- TbRu2B2 (space group I4/mmm), -1.5% uniaxial strain along [110]: HSE06 wavenumber of the lowest-lying optical phonon at the Brillouin zone centre (negative if imaginary) 93.92 cm⁻¹
- B₄P₂NSb (space group P4̄m2): PET-OMat-S (machine-learned potential) wavenumber of the lowest-lying optical phonon at the Brillouin zone centre (negative if imaginary) -237.2 cm⁻¹
- hcp lead, initial structure: hcp: r2SCAN wavenumber of the lowest-lying optical phonon at the Brillouin zone centre (negative if imaginary) 19.43 cm⁻¹
- BiGaWO6 (space group P312): r2SCAN+D3(BJ) wavenumber of the lowest-lying optical phonon at the Brillouin zone centre (negative if imaginary) -75.99 cm⁻¹, mean electronic dielectric constant ε_∞ 5.856, polarization-averaged long-wavelength refractive index 2.420, birefringence n_∥ − n_⊥ relative to the optic axis 0.036